## GeC2O4 in #15
rev-vdW-DF2 results
ΔHf: -1.21 eV per atom

## Ti3TaNb2GeSi2 in #46
hybrid DFT (HSE06) results
remark: doubtful: it includes the strain energy of another functional's geometry
energy per atom referenced to the Amm2 atomic arrangement: -0.088 meV/atom

## MnGeN2 (manganese germanium nitride) in #194
HISS results
DOS near EF (about ±0.2 eV): 0.102 states/eV per atom
DOS spin polarization near EF: 68.29 %
GH: 159.1 GPa
Hill Young's modulus EH: 382.9 GPa
single-crystal elastic constant C11: 351.2 GPa
single-crystal elastic constant C12: 88.00 GPa

## Be2Ge2PSbAs2 in P1, P1 order with 67% unlike pairs
DFT (PBEsol) results
remark: doubtful: it relaxed to a cell whose proportions differ from the given one's by over 8%
energy per atom referenced to the C2 atomic arrangement: -0.006 meV/atom

## mu-Ta7Co6
DFT (PBEsol) results
volume per atom: 13.8 Å^3/atom

## hcp cadmium
optB88-vdW results
remark: doubtful: it relaxed to a cell whose proportions differ from the given one's by over 8%
DOS near EF (about ±0.2 eV): 0.330 states/eV per atom
mean Fermi velocity ⟨vF⟩: 11.74 10⁵ m/s

## Ni2Pd8Ga in #12
DFT (PBEsol) results
volume per atom: 13.8 Å^3/atom

## Rb2GeBr2I2 in #139
PET-OMat-S (machine-learned potential) results
single-crystal elastic constant C44: 2.82 GPa
ν (Hill average): 0.305
speed of sound (longitudinal, polycrystalline): 2.389 km s⁻¹
polycrystalline shear wave velocity: 1.266 km s⁻¹
Debye temperature from elastic wave velocities: 121.7 K

## HfScIr2 in #131, +3.6% uniaxial strain along [100]
r2SCAN+SOC results
computed E_gap: 0.00 eV

## CdZn2O3 in #119
AM05 results
remark: doubtful: the gap is so narrow that the bands may be crossed or inverted
computed E_gap: 0.10 eV

## MoBr4 (molybdenum tetrabromide) in #12, +1.6% uniaxial strain along [001]
hybrid DFT (HSE06) results
total magnetic moment per atom: 0.20 μB/atom

## CuGeP2 in #8
DFT (r2SCAN) results
DOS near EF (about ±0.4 eV): 0.299 states/eV per atom
energy per atom referenced to the I-42d atomic arrangement: 15.60 meV/atom

## B4As3P in P-43m
MACE-MPA-0 (machine-learned potential) results
incompressibility: 174 GPa

## 1T-hafnium ditelluride in #164
r2SCAN+D3(BJ) results
DOS near EF (about ±0.2 eV): 0.167 states/eV per atom
mean Fermi velocity ⟨vF⟩: 3.626 10⁵ m/s

## Fe3GaTl2 in #123
WC results
remark: doubtful
total magnetic moment per atom: 1.11 μB/atom

## PdPtB in #10, +2.25% biaxial strain in the (001) plane
hybrid DFT (HSE06) results
volume per atom: 12.9 Å^3/atom

## AlB6Sb7 in #146
DFT (PBEsol) results
volume per atom: 19.3 Å^3/atom

## BaMoSe3 in #194, at 1 GPa
PBEsol+DMFT results
computed E_gap: 0.00 eV

## VCoNiSi3 in #160, +0.75% uniaxial strain along [1-100]
DFT (PBEsol) results
threshold energy for strong absorption (10 per micrometer): 1.109 eV
reflectance at 589 nm: 52.28 %
optical constant n at 589 nm: 4.668
optical constant k at λ = 589 nm: 2.647
optical constant n at 193 nm: 1.676
optical constant k at λ = 193 nm: 2.692

## CsGeO6Cl in #149, +1.6% uniaxial strain along [11-20]
r2SCAN+D3(BJ) results
remark: doubtful
hole conductivity effective mass (directional harmonic mean): 5.627 m0

## Sc2Y2GaN5 in R-3m, on the lattice of Sc2In2GaN5
PET-OMat-S (machine-learned potential) results
incompressibility: 215 GPa

## Ge7C3 in #8
PET-OMAD-S (machine-learned potential) results
ΔHf: 0.50 eV per atom

## Co4AsP3O4 in #8
evGW0@r2SCAN results
computed direct gap Eg,dir: 1.489 eV

## Fr2PtF6 in #225
DFT (r2SCAN) results
threshold energy for strong absorption (10 per micrometer): 5.492 eV
reflectance at 589 nm: 5.946 %
optical constant n at 589 nm: 1.645
optical constant k at λ = 589 nm: 0.000
optical constant n at 193 nm: 2.270
optical constant k at λ = 193 nm: 0.004

## SrMgPF in #129
GLLB-SC results
computed E_gap: 3.53 eV

## CuAgN2C2O2 in #2
r2SCAN+D3(BJ) results
volume per atom: 13.9 Å^3/atom

## ilmenite-type CuVO3 in #148
HSE06+BSE results
lowest direct exciton binding energy: 0.153 eV
EX (lowest bright state): 1.635 eV
threshold energy for strong absorption (10 per micrometer): 1.533 eV

## Al3Ga4P6As in #160
MACE-MPA-0 (machine-learned potential) results
remark: without LO-TO splitting
ω_max(Γ): 438 1/cm

## PbH3Br in Cmc21, at 2.5 GPa
DFT-LDA results
computed E_gap: 2.30 eV

## Pd2InPb3 in #42
hybrid DFT (HSE06) results
incompressibility: 74 GPa

## PbZnTe2 in #166
DFT (PBEsol) results
ΔHf: -0.23 eV per atom

## Mo4Ge3Sn in Amm2, at 1 GPa
DFT (r2SCAN) results
mass density: 7.429 g/cm^3
⟨dNN⟩: 2.460 Å
⟨d⟩ from the Mo site to its 4 NNs: 2.555 Å